Simulation summary

| Compound | Space group | Case | Functional | Strain energy [meV/atom] | Longitudinal stress in uniaxial tension (+) or compression (−) [GPa] |
|---|---|---|---|---|---|
| TiSn3O8 | Immm | -4.5% uniaxial strain along [100], other dimensions held | PBE | 32.69 | -20.07 |